First-principles data

| crystal | symmetry | measured | functional | computed band-gap energy [eV] |
|---|---|---|---|---|
| orthorhombic Sr6Ga3O | Cmc2_1 | - | HSE06 | 0.00 |
| monoclinic CaMg2Cu2 | C2/m | - | r2SCAN | 0.00 |
| orthorhombic BaTe2O6 | Cmcm | - | DD-r²SCANH with spin-orbit coupling | 4.31 |
| monoclinic CsSbO2 | C2/c | - | r2SCAN | 2.76 |
| TlSe-type TlInSe2 | - | band gap = 1.2 eV (indirect) | r²SCAN+rVV10 | 0.93 |
| monoclinic Na2MnTiS4 | P2/m | - | HSE06 | 0.45 |
| SiAs4Se8 | P-4 | - | HSE06 | 1.81 |
| monoclinic CeZrF7 | P2_1 | - | HSE06 | 4.39 |
| monoclinic Rb2Ti4O9 | C2/m | - | r²SCAN+U | 3.69 |
| anti-Ruddlesden-Popper Ca4Sb2O | I4/mmm | - | GW (G0W0 from HSE06) | 2.18 |
| trigonal BiRu2O6 | P-31m | - | r2SCAN | 0.20 |
| cubic Li3Bi | - | band gap = 0.7 eV (thermal gap) | HSEsol | 0.83 |
| Mg3ZnO4 | Cm | - | r2SCAN | 3.21 |
| orthorhombic BaAg2GeTe4 | I222 | - | HSE06 | 0.00 |
| Rb2AsCl5 | P21/c | - | HSE06 | 4.38 |
| orthorhombic BaB2Se6 | Cmce | - | HSE06+D3 | 2.57 |
| orthorhombic In2Te | Pnma | - | HSE06 | 0.00 |
| Ca2Si2AsP3 | C2 | - | HSE06 | 1.93 |
| stannite Cu2ZnSiTe4 | - | band gap = 1.47 eV (stannite, 300 K, direct) | HSE06 | 1.04 |
| cubic Rb2SiCl6 | Fm-3m | - | HSE06 | 4.43 |
| orthorhombic Cs2ZrO3 | Cmcm | - | G0W0 with spin-orbit coupling | 6.13 |
| BaV8O16 | P-1 | - | r²SCAN+U | 0.23 |
| tetragonal CuZn2GaS4 | I-42m | - | HSE06 | 2.64 |
| orthorhombic Ca3MgO4 | Cmmm | - | r2SCAN | 4.47 |
| PKU-5 (Al4B6O15) | - | - | DD-r²SCANH | 10.14 |
| monoclinic Tl4SiS4 | Cc | Tl4SiS4 (phase not stated): band gap = 2.2 eV | HSE06 | 2.53 |
| monoclinic Cs3BAs2 | C2/c | Cs3BAs2 (monoclinic): band gap = 1.8 eV (single crystal) | HSE06 | 2.29 |
| triclinic Li7Nb12O24 | P-1 | - | r2SCAN | 0.00 |
| tetragonal ScCo4Ge6 | I-42m | - | r2SCAN | 0.00 |
| alpha-B2O3 | P3121 | band gap = 9.0 eV (α, hexagonal) | DD-RSH-CAM | 11.37 |
| trigonal LaNiIrO6 | P312 | - | r2SCAN | 0.50 |
| monoclinic Mg5Si2O8F2 | P2_1/c | - | HSE06 | 7.02 |